First-principles data

The lanthanum-fluorine pair (La_Hf–F_O) in hafnium dioxide (HfO2) [No. 29] (charge -1, spin 1/2, on the O site with 3 Hf at a mean 2.10 Å, about C1 symmetry, nucleus: Hf with 6 O at 2.07 to 2.40 Å and 1 F at 2.15 Å, with the most spin) was studied in DD-PBE0 on HSE06 geometries (remark: hardly checked against measurements for such a metal; this charge is never the stable one; the electron may be partly the host's own; the orbital term is left out, and may be large; the isotropic part lacks core polarization), where its ¹⁷⁷Hf Fermi contact hyperfine interaction equals 8.76 MHz and its ¹⁷⁷Hf anisotropic hyperfine parameter b (A∥ = a + 2b) equals 7.77 MHz.